Computed values

formula & symmetry & system & theory & remark & effective mass of electrons [m_e] & measured \\
\hline
InScN2 & P3m1 & - & PBEsol & - & 0.20 & - \\
CdSn3O4 & P4mm & - & vdW-DF-cx & - & 1.03 & - \\
ordered Si0.5Ge0.5 & P-3m1 & - & WC & - & 0.21 & - \\
HfZr2SnO8 & Amm2 & - & PBEsol & - & 0.53 & - \\
ordered MgS0.5Se0.5 & P-4m2 & - & revPBE & - & 0.23 & - \\
ordered PbHf0.5Ti0.5O3 & I4mm & (100) biaxial strain, ε = +2% & PBEsol & - & 0.49 & - \\
In2GaAlO6 & R3 & - & PBE & - & 0.22 & - \\
anatase-type SnO2 & I41/amd & - & LDA (VWN) & - & 0.21 & SnO2 (P42/mnm): electron mass = 0.3 m_e (density-of-states) \\
CaLaScO4 & I4mm & - & mBJ & - & 2.80 & - \\
ordered Ge0.5Si0.5O2 & C222_1 & - & GLLB-SC & - & 0.59 & - \\
PbSnSe2 & R3m & - & rev-vdW-DF2 & doubtful: the gap is so narrow that the bands may be inverted & 0.34 & - \\
Ca3SnCl8 & P3m1 & - & vdW-DF-cx & - & 0.63 & - \\
PbTi2GeO6 & P4mm & - & rev-vdW-DF2 & - & 1.06 & - \\
TaSbO5 & I4mm & pressure: 20 GPa & LAK & - & 0.87 & - \\
Pb2ZrTiO6 & P4/mmm & - & PBEsol & doubtful & 0.27 & - \\
cubic BaZrO3 & - & (001) biaxial strain, ε = -1.5% & RPBE & - & 0.52 & - \\
AuCu2I3 & P3m1 & - & GLLB-SC & - & 0.14 & - \\
ordered Ga0.5Al0.5Sb & Pmn2_1 & - & r²SCAN+D4 & - & 0.16 & - \\
MgZn5Te6 & Pmm2 & - & PBE & doubtful: the cell isn't fully relaxed & 0.08 & - \\
ordered SnS0.5Se1.5 & P-3m1 & (0001) biaxial strain, ε_∥ = +1%, ε_⊥ = 0 & PBE+D3 & - & 0.33 & - \\
BaPbZr2O6 & Amm2 & pressure: 6 GPa & PBE & - & 0.61 & - \\
Zr2TiGeO8 & Cm & (100) biaxial strain, ε = +3% & r2SCAN & - & 1.39 & - \\
ordered In0.5Ga0.5S0.5Se0.5 & R3m & ε_[11-20] = -1.5%, uniaxial & r²SCAN+D3(BJ) & - & 0.16 & - \\
ZrSiC2 & Pm & - & r2SCAN & doubtful & 1.28 & - \\